First-principles data

tetragonal Au2CuTi3 (space group #129) was studied in r²SCAN (remark: with spin-orbit coupling), where its E_compound − E_competing phases equals 45 meV per atom. orthorhombic S21Ti20 (space group #25) was studied in r²SCAN+D3, where its E_compound − E_competing phases equals 33 meV per atom and its electronic DOS g(EF) equals 0.13 per eV per atom. Ta6B4C5 (space group C2/m) was studied in r²SCAN, where its E_compound − E_competing phases equals 129 meV per atom, its E_coh equals 7.92 eV atom⁻¹ and its electronic DOS g(EF) equals 0.26 per eV per atom. monoclinic B2Na2O10TeY2 (space group #14) was studied in r²SCAN, where its E_compound − E_competing phases equals -18 meV per atom.